- intermetallic RuIrCo (space group P3m1): MACE-MPA-0 (machine-learned potential) frequency of the lowest Γ-point optical mode (negative values denote imaginary frequencies) 99.31 cm⁻¹
- manganese cobalt antimonide MnCoSb4 (space group P2/m): DFT (PBEsol) frequency of the lowest Γ-point optical mode (negative values denote imaginary frequencies) 87.96 cm⁻¹
- ScCu3In2O6 (space group C2/m): DFT (PBEsol) frequency of the lowest Γ-point optical mode (negative values denote imaginary frequencies) 53.97 cm⁻¹
- AsHg2I (space group R3m): DFT-LDA frequency of the lowest Γ-point optical mode (negative values denote imaginary frequencies) 17.58 cm⁻¹
- Cs3F2H (space group Immm): SevenNet-l3i5 (machine-learned potential) frequency of the lowest Γ-point optical mode (negative values denote imaginary frequencies) 34.10 cm⁻¹
- CN3Ti4 (space group C2/m): SevenNet-0 (machine-learned potential) frequency of the lowest Γ-point optical mode (negative values denote imaginary frequencies) 138.7 cm⁻¹
- rubidium lanthanum chloride RbLaCl4 (space group R-3m): DFT (PBE) frequency of the lowest Γ-point optical mode (negative values denote imaginary frequencies) 47.28 cm⁻¹, mean clamped-ion dielectric constant 2.952
- magnesium indium titanium nitride MgIn2TiN4 (space group P-6m2): PET-OMat-S (machine-learned potential) frequency of the lowest Γ-point optical mode (negative values denote imaginary frequencies) 84.93 cm⁻¹
- CoOPdSe (space group R3m): DFT (PBE) frequency of the lowest Γ-point optical mode (negative values denote imaginary frequencies) 102.7 cm⁻¹
- GeSi3Sn2 (space group Imm2): DFT (PBE) frequency of the lowest Γ-point optical mode (negative values denote imaginary frequencies) 58.46 cm⁻¹
- intermetallic Fe2CoPd (space group P4/mmm): DFT (PBE) frequency of the lowest Γ-point optical mode (negative values denote imaginary frequencies) 112.5 cm⁻¹
- ordered AlAs0.5Sb0.5 (space group R3m): DFT (PBE) frequency of the lowest Γ-point optical mode (negative values denote imaginary frequencies) 60.05 cm⁻¹